Simulation summary

Compound	Symmetry	Case	Theory	Remark	Result
vacuum-separated ZrO2 (111) slab containing 6 cation planes and constructed from the non-centrosymmetric orthorhombic structure (space group Pca2_1)	-	polar axis c, with 1 × (OH⁻ added on the positive face and H⁺ added on the negative face), doped with 1 Ge for Zr per 46 Å² cell, dopants in the outermost cation layer at the polarization's positive face	r2SCAN+rVV10	this method missed its lab check	segregation energy from the film's middle (negative if favorable) -0.646 eV per Ge
[Hg(C2H7NO)(OH)]⁺ in aqueous solution	-	distorted T-shaped, singlet, ligand bound by 1 alcohol OH and 1 amine N, protonated at coordinated alcohol O; ligand, in any protonation state: ethanolamine	ωB97M-V/SMD//B3LYP-D4 with no outer waters	-	intrinsic atomic orbital charge on Hg 1.32 e; intrinsic atomic orbital charge on the ethanolamine ligand 0.32 e; intrinsic atomic orbital charge on the hydroxide ligand -0.64 e; intrinsic atomic orbital charge on the most positive H 0.419 e
anatase TiO2 (I41/amd) with Cl/(Cl+O) = 3.12% (1.8×10²¹ cm⁻³)	-	supercell with periodic neutral dopants, lattice constants from r2SCAN for the undoped host, m site, no spin-orbit	TASK on r2SCAN geometries	not checked against measurements	shift on doping of the lowest level into which the valence band edge splits -0.133 eV; spectral weight of the lowest level into which the valence band edge splits 33 %; shift on doping of the second-lowest level into which the valence band edge splits -0.026 eV; spectral weight of the second-lowest level into which the valence band edge splits 38 %
Hf(NMe2)4 adsorbed on bare monoclinic ZrO2(001)	-	0.93 intact molecules per nm²	RPBE-D3//r2SCAN+rVV10	not checked against measurements; partly dissociated, with a bond stretched by over 18%; the clean slab may have lower forms	adsorption energy (negative if bound) -3.99 eV
Si	Fd-3m	Ag on an interstitial site at the Shockley partial with a 90° angle between Burgers vector and dislocation line, Burgers vector 1/6⟨112⟩, line along ⟨110⟩, glide plane (111), core structure: glide set, with the single-period reconstruction, one defect per 15.4 Å of line	r²SCAN	-	distance from Ag to its nearest atom (at the core, charge +1) 2.54 Å; Löwdin charge of Ag (at the core, charge +1) 0.80 e; distance of its best site from the core's centre (charge +1) 3.2 Å; excess Voronoi volume of its best site in the clean core (charge +1) 1.2 %
reaction Ni(dmap)2* → Ni(CH3N(CH3)CH2C(CH3)O)(dmap)* + H* on Ni/Si-terminated NiSi(111) precovered with 3.9 CH3 per nm²	-	1.54 nm² cell, dmap: 1-dimethylamino-2-propoxide	optB88-vdW//rev-vdW-DF2	the same calculation in rev-vdW-DF2 missed its lab check on clean surfaces' barriers; the barrier may be far too high, as the path may not begin at the reactant's lowest pose; the layer rearranges into a higher form than its reference, and a lower one may exist	energy of the transition state relative to the gas-phase reactant 0.43 eV
subsurface interstitial B under the Si-terminated tetragonal WSi2(112) surface	-	1.2 B atoms/nm², most stable site up to 2.15 Å deep	rev-vdW-DF2	this method missed its lab check on pure metals	absorption energy (B taken from gaseous BH3 minus 3/2 H2, negative if exothermic) -0.46 eV
Sb2Te3	-	Te PKA, tetradymite-type (R-3m), 6-fold Sb coordination of the PKA, 140 atoms, 0 K, r2SCAN+rVV10 lattice constants, PKA launched ~3° from the bond vector to one neighbour, 3° from the nearest PKA→neighbour bond vector, polar angle 132° from c, passing 0.2 Å from the Sb atom 3.2 Å along its path, one run with E_PKA = 9.09 eV	HSE06 on r2SCAN geometries	not checked against measurements	potential energy over the perfect crystal's (at the trajectory's highest frame) 5.97 eV
Ge-doped AlN (P63mc, 2.78% of Al sites substituted, 1.3×10²¹ cm⁻³)	-	periodic dopants in charge state q = 0, undoped lattice parameters from r2SCAN, w/o SOC	HSE06 on r2SCAN geometries	not checked against measurements	theoretical mean energy of the majority-spin impurity band in the gap (above the valence band edge) 4.14 eV; theoretical bottom of the majority-spin impurity band in the gap (above the valence band edge) 3.94 eV; theoretical top of the majority-spin impurity band in the gap (above the valence band edge) 4.21 eV; filling of the majority-spin impurity band in the gap 100 %; share on Ge of the majority-spin impurity band in the gap 36 %; share on Ge's neighbors of the majority-spin impurity band in the gap 49 %
low-density amorphous SiO2	-	reaction Si-O + H2 → Si-H + H-O of one molecule with one Si-O bond, mean value for 3 representative bonds	rev-vdW-DF2 on r2SCAN+rVV10 geometries	barely checked against measurements; the glass is a bond-switching model; probably about 0.2 eV too low, to judge by coupled cluster on molecules; at some sites the attacked bond doesn't fully break	transition-state energy (relative to the free gas and the empty glass) 2.52 eV; activation barrier (from the molecule's lowest state beside the bond) 2.59 eV
the reaction Co(iPr-amd)2(g) + 2 SiH4(g) → CoSi2(s) + 2 HiPr-amd(g) + 3 H2(g)	-	HiPr-amd: N,N'-diisopropylacetamidine, iPr-amd: N,N'-diisopropylacetamidinate	rev-vdW-DF2	this method missed its lab check, putting depositions too far uphill	electronic reaction energy -3.67 eV; reaction free energy with each gas at 1 bar (200 °C) -4.82 eV; reaction free energy with each gas at 1 bar (300 °C) -5.08 eV; reaction free energy with each gas at 1 bar (400 °C) -5.34 eV
cubic BN (F-43m) containing 5.3×10²¹ cm⁻³ substitutional O on N sites (6.25% site fraction)	-	periodic dopants in charge state q = 0, undoped lattice parameters from r2SCAN, w/o SOC	r²SCAN	the same calculation in HSE06 missed its lab check; the Fermi level is uncertain	Fermi level above the valence band edge 5.809 eV
TiN(111), with a full layer of NH in the places of the next N	-	C atom (in C2H5Zn; bonded to 2 H, C and Zn) of the adsorbed product of the step N-H* + ZnEt2 → N-ZnEt* + C2H6, coverage 1.08 per nm²	RPBE ΔSCF on r2SCAN+rVV10 geometries	its lab check passed, but had no case like this; an idealized termination; the product may have lower forms; the hole is probably overscreened in this small cell	core-level C 1s binding energy (from the Fermi level, calibrated to one measured line) 284.65 eV
aqueous cleavage of the Si-Sb bond of SiH2(OH)-SbH2 (a cluster model of antimony-doped silicon) by OH⁻ with N(CH3)4⁺	-	reactants plus 3 explicit H2O, preformed etchant complex conc. 1 M, direct non-adduct route	ωB97M-V/SMD//B3LYP-D4	this method missed its lab check	gas-phase electronic part of the Gibbs energy barrier at 25 °C 43.2 kJ/mol; continuum solvation part of the Gibbs energy barrier at 25 °C 14.8 kJ/mol; zero-point part of the Gibbs energy barrier at 25 °C -5.6 kJ/mol; thermal enthalpy part of the Gibbs energy barrier at 25 °C -4.3 kJ/mol; entropic (-TΔS) part of the Gibbs energy barrier at 25 °C 8.7 kJ/mol
amorphous Ga-Zn oxide (Ga:Zn = 5:1)	-	O atom (neighbours Ga at 1.84 Å (which has 4 O), Ga at 1.92 Å (4 O), Ga at 1.93 Å (4 O); 2.0 Å from the defect) at an O vacancy holding one H (charge +1; as H on metal; the missing O was bonded to 3 Ga; nearest metals Ga at 1.9 Å, Ga at 2.0 Å, Ga at 2.3 Å, Ga at 3.4 Å and Ga at 3.4 Å)	LAK ΔSCF on r2SCAN geometries	not checked against measurements; a learned potential made the glass; without the cell's charged background, about 0.2 eV higher per unit of positive charge	core-level O 1s binding-energy shift (relative to its element's mean in the defect-free film) 0.56 eV
monoclinic HfO2	P21/c	Al on Hf's site next to Al on Hf's site, in its lowest form at each charge	DD-r2SCAN	not checked against measurements	relaxation volume (charge 0) -8.5 Å³; slope of the formation energy with tensile biaxial strain in the (001) plane (charge 0) 403 meV/%; slope of the formation energy with tensile strain under uniaxial stress along [100] (charge 0) 77 meV/%